Calculated properties

Task: estimate the TPSS result for TaVC (P3m1) (remark: doubtful: it includes the strain energy of another functional's geometry).
Answer: formation energy per atom -0.6 eV atom⁻¹

Q: What does PET-OMat-S (machine-learned potential) give for WMoC (R3m)?
A: The formation energy per atom is -0.1 eV atom⁻¹.

Task: estimate the PBE result for Sn2ZnO3 (P-3m1) (remark: doubtful: it includes the strain energy of another functional's geometry).
Answer: formation energy per atom -0.8 eV atom⁻¹

Q: What does PBE give for Pt₂Cu₃ (P-3m1) (remark: doubtful: it includes the strain energy of another functional's geometry)?
A: The formation energy per atom is 0.1 eV atom⁻¹.

Task: estimate the PBE result for HfNiGe (F-43m).
Answer: formation energy per atom -0.7 eV atom⁻¹

Task: estimate the PBE result for TiMoSiC (P6₃mc) (remark: doubtful: it includes the strain energy of another functional's geometry).
Answer: formation energy per atom -0.6 eV atom⁻¹

Q: What does PBE give for YAuGe (P6₃mc)?
A: The formation energy per atom is -0.9 eV atom⁻¹.

Task: estimate the PET-OMAD-S (machine-learned potential) result for RuCu2Al (Fm-3m).
Answer: formation energy per atom 0.0 eV atom⁻¹